Calculated properties

Crystal	Symmetry	Case	Theory	Heat of formation [eV atom⁻¹]
rhombohedral S32Ti15W	#166	spin polarization neglected	r2SCANh	-1.45